Computed values

Crystal, Symmetry, System, Method, Substitution energy [eV]
MgHg2S3, Imm2, "indium substituting for mercury, sublattice concentration 1/10", LDA, -0.10